Simulation summary

At the r2SCAN level, a Zn atom (bonded to 5 O; 3.00 Å from the defect) at an O vacancy with one H 2.7 Å away (charge -1; as H on metal; the missing O was bonded to 1 In and 3 Zn; the metals nearest to the vacant site are In at 1.4 Å, Zn at 2.2 Å, Zn at 2.4 Å, Zn at 3.0 Å and In at 3.2 Å) in amorphous InGaZnO4 (remark: such values missed their lab check; a learned potential made the glass; metals trap two of the electrons, and in HSE06 such forms are almost never as stable as charge +1; includes a lasting rearrangement of the glass) shows a quadrupole coupling C_Q of ⁶⁷Zn of 35.7 MHz and a field-gradient asymmetry η of 0.34.
According to HSE06 on r2SCAN geometries, a Zn atom (bonded to 4 O; 3.53 Å from the defect) at an O vacancy holding one H (charge -1; as H on metal; the missing O was bonded to 2 Ga and 1 Zn; nearest metals Zn at 1.7 Å, Ga at 1.9 Å, Zn at 2.5 Å, Zn at 3.0 Å and Ga at 3.1 Å) in amorphous Ga-Zn-O with Ga:Zn = 1:1 (remark: such values missed their lab check; a learned potential made the glass; metals trap two of the electrons; includes a lasting rearrangement of the glass) has a quadrupole coupling C_Q of ⁶⁷Zn of 17.9 MHz.
According to LAK on r2SCAN geometries, a Zn atom (neighbours O at 1.97, 2.01 and 2.01 Å; H at 1.65 Å; nearest metal Zn at 2.57 Å; 1.65 Å from the defect) at an O vacancy holding one H (charge +1; as H on metal; the missing O was bonded to 1 In and 2 Zn; nearest metals Zn at 1.7 Å, Zn at 1.7 Å, Zn at 2.8 Å, In at 3.0 Å and In at 3.3 Å) in amorphous In-Ga-Zn oxide (In:Ga:Zn = 1:1:4) (remark: such values missed their lab check; a learned potential made the glass; includes a lasting rearrangement of the glass) has a quadrupole coupling C_Q of ⁶⁷Zn of 20.2 MHz and a field-gradient asymmetry η of 0.44.
According to HSE06 on r2SCAN geometries, a Zn atom (with a share of the trapped electrons; neighbours O at 1.97, 2.04 and 2.13 Å; nearest metal In at 2.57 Å; 2.4 Å from the defect) at interstitial H (charge -1; as a hydroxyl; nearest metals Zn at 2.4 Å, Zn at 2.4 Å, Zn at 2.4 Å, Ga at 2.6 Å and In at 2.7 Å) in amorphous multicomponent oxide with In, Ga and Zn cations in a mole ratio of 1:3:2 (remark: such values missed their lab check; a learned potential made the glass; metals trap two of the electrons, and in HSE06 such forms are almost never as stable as charge +1; includes a lasting rearrangement of the glass) has a quadrupole coupling C_Q of ⁶⁷Zn of 16.4 MHz and a field-gradient asymmetry η of 0.89.
According to r2SCAN, a Zn atom (bonded to 4 O; 2.94 Å from the defect) at interstitial H (charge +1; as a hydroxyl; nearest metals Zn at 2.3 Å, Zn at 2.4 Å, Zn at 2.6 Å, Zn at 2.7 Å and Zn at 2.8 Å) in amorphous In-Zn-O with In:Zn = 1:5 (remark: such values missed their lab check; a learned potential made the glass; includes a lasting rearrangement of the glass) has a quadrupole coupling C_Q of ⁶⁷Zn of 29.9 MHz and a field-gradient asymmetry η of 0.57.
At the r2SCAN level, a Zn atom (bonded to 4 O at 1.96 to 2.03 Å) in amorphous multicomponent oxide with In, Ga and Zn cations in a mole ratio of 5:1:6 (sample 5, generated by quenching, no defect introduced) (remark: such values missed their lab check; a learned potential made the glass) shows a quadrupole coupling C_Q of ⁶⁷Zn of 16.0 MHz and a field-gradient asymmetry η of 0.76.
At the LAK on r2SCAN geometries level, a Zn atom (bonded to 4 O; 3.04 Å from the defect) at an O vacancy holding one H (charge -1; as H on metal; the missing O was bonded to 2 In and 2 Zn; nearest metals Zn at 2.1 Å, In at 2.2 Å, In at 2.3 Å, Zn at 2.8 Å and Zn at 3.0 Å) in amorphous In-Zn-O with In:Zn = 1:3 (remark: such values missed their lab check; a learned potential made the glass; it may ionize in a larger cell; metals trap two of the electrons, and in HSE06 such forms are almost never as stable as charge +1) shows a quadrupole coupling C_Q of ⁶⁷Zn of 22.8 MHz.
At the HSE06 on r2SCAN geometries level, a Zn atom (bonded to 4 O; 3.49 Å from the defect) at interstitial H (charge +1; as a hydroxyl; nearest metals Zn at 2.4 Å, In at 2.6 Å, In at 2.8 Å, In at 2.8 Å and In at 3.4 Å) in amorphous In-Zn-O with In:Zn = 2:1 (remark: such values missed their lab check; a learned potential made the glass; includes a lasting rearrangement of the glass) shows a quadrupole coupling C_Q of ⁶⁷Zn of 25.4 MHz.
At the LAK on r2SCAN geometries level, a Zn atom (bonded to 4 O; to 5 O without the defect; 2.37 Å from the defect) at an O vacancy holding one H (charge +1; as H on metal; the missing O was bonded to 2 Ga and 1 Zn; nearest metals Ga at 1.6 Å, Zn at 2.4 Å, Ga at 2.4 Å, Ga at 3.1 Å and Ga at 3.1 Å) in amorphous Ga-Zn oxide (Ga:Zn = 2:1) (remark: such values missed their lab check; a learned potential made the glass) shows a quadrupole coupling C_Q of ⁶⁷Zn of 19.8 MHz.
At the HSE06 on r2SCAN geometries level, a Zn atom (bonded to 4 O; 3.32 Å from the defect) at an O vacancy holding one H (charge +1; as H on metal; the missing O was bonded to 2 Ga and 1 Zn; nearest metals Ga at 1.9 Å, Ga at 2.0 Å, Zn at 2.6 Å, Zn at 3.0 Å and Zn at 3.4 Å) in amorphous Ga-Zn-O with Ga:Zn = 1:5 (remark: such values missed their lab check; a learned potential made the glass) shows a quadrupole coupling C_Q of ⁶⁷Zn of 25.9 MHz.
According to r2SCAN, a Zn atom (bonded to 3 O; to 4 O without the defect; 1.95 Å from the defect) at an O vacancy (charge 0; the missing O was bonded to 1 In and 3 Zn; nearest metals In at 1.5 Å, Zn at 1.9 Å, Zn at 2.2 Å, Zn at 2.9 Å and Zn at 3.3 Å) in amorphous In-Zn-O with In:Zn = 1:1 (remark: such values missed their lab check; a learned potential made the glass) has a quadrupole coupling C_Q of ⁶⁷Zn of -29.0 MHz and a field-gradient asymmetry η of 0.60.
According to LAK on r2SCAN geometries, a Zn atom (neighbours O at 1.97, 1.99 and 2.06 Å; H at 1.63 Å; nearest metal Zn at 2.81 Å; 1.63 Å from the defect) at interstitial H (charge -1; as H on metal; nearest metals Zn at 1.6 Å, Zn at 1.7 Å, Zn at 2.8 Å, Zn at 2.8 Å and Ga at 3.0 Å) in amorphous In-Ga-Zn oxide (In:Ga:Zn = 2:1:3) (remark: such values missed their lab check; a learned potential made the glass; usually not the lowest form at this charge) has a quadrupole coupling C_Q of ⁶⁷Zn of 15.4 MHz and a field-gradient asymmetry η of 0.12.
According to r2SCAN, a Zn atom (bonded to 4 O; to 5 O without the defect; 2.36 Å from the defect) at an O vacancy (charge 0; the missing O was bonded to 1 Ga and 3 Zn; nearest metals Ga at 1.6 Å, Zn at 1.6 Å, Zn at 2.1 Å, Zn at 2.4 Å and Ga at 3.4 Å) in amorphous In-Ga-Zn oxide (In:Ga:Zn = 1:3:6) (remark: such values missed their lab check; a learned potential made the glass) has a quadrupole coupling C_Q of ⁶⁷Zn of 39.7 MHz and a field-gradient asymmetry η of 0.71.
According to HSE06 on r2SCAN geometries, a Zn atom (bonded to 3 O; to 4 O without the defect; 2.33 Å from the defect) at an O vacancy (charge +2; the missing O was bonded to 2 Ga and 1 Zn; nearest metals Ga at 1.9 Å, Zn at 2.3 Å, Ga at 2.6 Å, Zn at 3.2 Å and Zn at 3.2 Å) in amorphous multicomponent oxide with In, Ga and Zn cations in a mole ratio of 1:2:1 (remark: such values missed their lab check; a learned potential made the glass) has a quadrupole coupling C_Q of ⁶⁷Zn of 52.3 MHz.
According to LAK on r2SCAN geometries, a Zn atom (neighbours O at 1.92, 1.96 and 2.05 Å; H at 1.83 Å; nearest metal Ga at 2.61 Å; 1.83 Å from the defect) at an O vacancy holding one H (charge -1; as H on metal; the missing O was bonded to 1 In, 1 Ga and 2 Zn; nearest metals Zn at 1.9 Å, Zn at 2.0 Å, Ga at 2.2 Å, In at 2.2 Å and Ga at 3.4 Å) in amorphous multicomponent oxide with In, Ga and Zn cations in a mole ratio of 1:4:1 (remark: such values missed their lab check; a learned potential made the glass; metals trap two of the electrons, and in HSE06 such forms are almost never as stable as charge +1; includes a lasting rearrangement of the glass) has a quadrupole coupling C_Q of ⁶⁷Zn of -14.1 MHz and a field-gradient asymmetry η of 0.84.
According to HSE06 on r2SCAN geometries, a Zn atom (bonded to 5 O; to 4 O without the defect; 3.75 Å from the defect) at an O vacancy holding two H (charge 0; as two H on metals; the missing O was bonded to 1 Ga and 2 Zn; nearest metals Ga at 1.9 Å, Zn at 1.9 Å, Zn at 2.1 Å, Zn at 3.1 Å and Ga at 3.3 Å) in amorphous multicomponent oxide with In, Ga and Zn cations in a mole ratio of 1:1:2 (remark: such values missed their lab check; a learned potential made the glass) has a quadrupole coupling C_Q of ⁶⁷Zn of 13.6 MHz.
At the LAK on r2SCAN geometries level, a Zn atom (bonded to 4 O; 2.68 Å from the defect) at interstitial H (charge -1; as H on metal; nearest metals In at 1.7 Å, Zn at 2.7 Å, Zn at 2.9 Å, Ga at 3.3 Å and Ga at 3.8 Å) in amorphous multicomponent oxide with In, Ga and Zn cations in a mole ratio of 2:3:1 (remark: such values missed their lab check; a learned potential made the glass; usually not the lowest form at this charge; includes a lasting rearrangement of the glass) shows a quadrupole coupling C_Q of ⁶⁷Zn of -17.0 MHz.
According to r2SCAN, a Zn atom (bonded to 4 O at 1.93 to 2.04 Å) in amorphous Ga-Zn-O with Ga:Zn = 1:2 (sample 5, generated by quenching, no defect introduced) (remark: such values missed their lab check; a learned potential made the glass; the sign means little, as η is near 1) has a quadrupole coupling C_Q of ⁶⁷Zn of 14.3 MHz and a field-gradient asymmetry η of 0.90.
According to HSE06 on r2SCAN geometries, a Zn atom (bonded to 4 O; 3.75 Å from the defect) at interstitial H (charge +1; as a hydroxyl; nearest metals Ga at 2.4 Å, Ga at 2.6 Å, Ga at 2.8 Å, In at 3.1 Å and Zn at 3.1 Å) in amorphous multicomponent oxide with In, Ga and Zn cations in a mole ratio of 2:1:1 (remark: such values missed their lab check; a learned potential made the glass) has a quadrupole coupling C_Q of ⁶⁷Zn of 29.8 MHz.
At the HSE06 on r2SCAN geometries level, a Zn atom (bonded to 4 O; 3.38 Å from the defect) at interstitial H (charge -1; as a hydroxyl; nearest metals Zn at 2.5 Å, Zn at 2.7 Å, In at 2.8 Å, Zn at 2.8 Å and In at 3.1 Å) in amorphous In-Zn-O with In:Zn = 1:2 (remark: such values missed their lab check; a learned potential made the glass; it may ionize in a larger cell; metals trap two of the electrons, and in HSE06 such forms are almost never as stable as charge +1; includes a lasting rearrangement of the glass) shows a quadrupole coupling C_Q of ⁶⁷Zn of 28.5 MHz.
At the r2SCAN level, a Zn atom (bonded to 4 O at 1.96 to 2.06 Å) in amorphous multicomponent oxide with In, Ga and Zn cations in a mole ratio of 2:1:2 (sample 5, generated by quenching, no defect introduced) (remark: such values missed their lab check; a learned potential made the glass) shows a quadrupole coupling C_Q of ⁶⁷Zn of 38.3 MHz and a field-gradient asymmetry η of 0.32.
At the LAK on r2SCAN geometries level, a Zn atom (bonded to 4 O; 3.56 Å from the defect) at an O vacancy with one H 2.8 Å away (charge -1; as H on metal; the missing O was bonded to 1 In, 1 Ga and 2 Zn; the metals nearest to the vacant site are Ga at 1.5 Å, In at 1.8 Å, Zn at 2.7 Å, Zn at 2.9 Å and Zn at 3.0 Å) in amorphous multicomponent oxide with In, Ga and Zn cations in a mole ratio of 3:1:2 (remark: such values missed their lab check; a learned potential made the glass; it may ionize in a larger cell; metals trap two of the electrons, and in HSE06 such forms are almost never as stable as charge +1; the sign means little, as η is near 1) shows a quadrupole coupling C_Q of ⁶⁷Zn of -26.4 MHz.
At the r2SCAN level, a Zn atom (bonded to 4 O; 3.58 Å from the defect) at an O vacancy holding one H (charge -1; as H on metal; the missing O was bonded to 3 Ga; nearest metals Ga at 1.6 Å, Ga at 1.7 Å, Ga at 2.2 Å, Ga at 3.2 Å and Ga at 3.3 Å) in amorphous Ga-Zn-O with Ga:Zn = 5:1 (remark: such values missed their lab check; a learned potential made the glass; metals trap two of the electrons) shows a quadrupole coupling C_Q of ⁶⁷Zn of -26.0 MHz and a field-gradient asymmetry η of 0.48.
According to r2SCAN, a Zn atom (bonded to 5 O; to 6 O without the defect; 3.91 Å from the defect) at an O vacancy (charge +2; the missing O was bonded to 4 In; nearest metals In at 2.0 Å, In at 2.3 Å, In at 2.5 Å, In at 2.6 Å and In at 3.1 Å) in amorphous In-Ga-Zn oxide (In:Ga:Zn = 4:1:1) (remark: such values missed their lab check; a learned potential made the glass; includes a lasting rearrangement of the glass) has a quadrupole coupling C_Q of ⁶⁷Zn of 9.2 MHz and a field-gradient asymmetry η of 0.86.